DFT results

| Compound | Space group | Case | Method | Result |
|---|---|---|---|---|
| La₈Ge₅Bi | I4̄, No. 82 | neutral Ge vacancy (site 1 of 2), 28-atom cell | TASK | density of states within about 0.4 eV of the Fermi level 0.702 states/eV per atom |
| BaRu2BP | I4mm | - | TM | density of states within about 0.4 eV of the Fermi level 0.333 states/eV per atom |
| scandium(II) oxide | P6₃/mmc, No. 194 | Cl on the O site, 1 in 18 | PBEsol | density of states within about 0.4 eV of the Fermi level 0.336 states/eV per atom |
| Mg₃RhPt₂In₃ | P31m, No. 157 | - | rev-vdW-DF2 | density of states within about 0.4 eV of the Fermi level 0.433 states/eV per atom |
| TaRh₂ | P6₃/mmc, No. 194 | neutral Rh vacancy (14-fold site), 36-atom cell | r²SCAN+SOC | density of states within about 0.4 eV of the Fermi level 0.634 states/eV per atom |
| Mg₁₂Nd | C2/m, No. 12 | - | PBEsol | density of states within about 0.4 eV of the Fermi level 0.868 states/eV per atom; spin polarisation near the Fermi level 49.52 %; largest spin moment on one atom 3.273 μB |
| W4C3Si | P63/mmc | - | LDA | density of states within about 0.4 eV of the Fermi level 0.570 states/eV per atom |
| TaNiCuZn | F4̄3m, No. 216 | - | optB88-vdW | density of states within about 0.4 eV of the Fermi level 0.457 states/eV per atom |
| TiSi₃TaC₅ | P3m1, No. 156 | B on the C site (site 2 of 5), 1 in 20 | r²SCAN+D3(BJ)+SOC | density of states within about 0.4 eV of the Fermi level 0.192 states/eV per atom |
| Ti₄Nb₃WCu₄ | I4mm, No. 107 | - | LDA | density of states within about 0.4 eV of the Fermi level 0.834 states/eV per atom |
| RuIr3 | Pm-3m | neutral B interstitial, 32-atom cell | r²SCAN+SOC | density of states within about 0.4 eV of the Fermi level 0.868 states/eV per atom |
| Sc₃Sb₂Te | C2/m, No. 12 | Sn on the Sb site, 1 in 10 | MS1 | density of states within about 0.4 eV of the Fermi level 0.339 states/eV per atom |
| Ta₄GaTe₄S₄ | F4̄3m, No. 216 | - | HSE06 | density of states within about 0.4 eV of the Fermi level 0.582 states/eV per atom |
| SrIrIn₄ | Pmma, No. 51 | Pb on the In site (next to 2 Ir), 1 in 16 | r²SCAN+rVV10 | density of states within about 0.4 eV of the Fermi level 0.228 states/eV per atom |
| Sc₅Si₃ | P6₃/mcm, No. 193 | - | r²SCAN+SOC | density of states within about 0.4 eV of the Fermi level 0.606 states/eV per atom |
| uranium trisilicide | Pm3̄m, No. 221 | Hf on the U site, 25% Hf | r²SCAN | density of states within about 0.4 eV of the Fermi level 0.633 states/eV per atom |
| ordered Sn₀.₂₅Si₀.₇₅ | Pm, No. 6 | neutral Sn vacancy (site 1 of 3), 24-atom cell | SCAN | density of states within about 0.4 eV of the Fermi level 0.157 states/eV per atom |
| Y2ZrIr3 | P63/mmc | - | PBEsol | density of states within about 0.4 eV of the Fermi level 0.620 states/eV per atom; shear modulus (Hill average) 48.01 GPa; Young's modulus (Hill average) 131.5 GPa; elastic constant C11 271.9 GPa; elastic constant C12 94.23 GPa; elastic constant C13 123.1 GPa |
| ErV8B6 | Pm | far pair | PBEsol | density of states within about 0.4 eV of the Fermi level 0.778 states/eV per atom; spin polarisation near the Fermi level -29.57 %; net spin moment of the cell 5.795 μB; largest spin moment on one atom 2.735 μB |
| PdCrO₄ | I4₁md, No. 109 | - | r²SCAN | density of states within about 0.4 eV of the Fermi level 0.262 states/eV per atom; spin polarisation near the Fermi level 94.15 %; largest spin moment on one atom 1.889 μB |
| SrAg₆Zn₆ | C2/m, No. 12 | neutral Zn vacancy (site 1 of 2), 26-atom cell | HSE06 | density of states within about 0.4 eV of the Fermi level 0.291 states/eV per atom |
| PdNi7 | Fm-3m | neutral Ni-on-Pd antisite, 32-atom cell | r²SCAN | density of states within about 0.4 eV of the Fermi level 1.189 states/eV per atom; spin polarisation near the Fermi level -76.73 %; largest spin moment on one atom 0.861 μB |
| Hf3Ge2 | P4/mbm | - | BEEF-vdW | density of states within about 0.4 eV of the Fermi level 0.666 states/eV per atom |
| MgCu9In2 | C2/m | neutral B interstitial, 36-atom cell | HSE06 | density of states within about 0.4 eV of the Fermi level 0.271 states/eV per atom |